Calculated properties

Ba3Te in R-3m / r²SCAN+rVV10 / Ba 5p orbital occupancy per atom 6.0 / centre of gravity of the occupied Ba 5p states with respect to the Fermi energy -14.74 eV / Te 5s orbital occupancy per atom 1.9 / centre of gravity of the occupied Te 5s states with respect to the Fermi energy -11.38 eV / Te 5p orbital occupancy per atom 5.4 / centre of gravity of the occupied Te 5p states with respect to the Fermi energy -3.15 eV